First-principles data

[r²SCAN+rVV10] (1,5-cyclooctadiene)dimethylplatinum adsorbed on hydroxylated α-Al2O3(0001), with 15.3 bridging OH per nm², non-dissociative adsorption, θ = 0.73 nm⁻²: minimum non-bonding separation of adsorbate Pt from surface H = 2.85 Å, largest change in d(Pt–C) from the free to the adsorbed molecule = 0.024 Å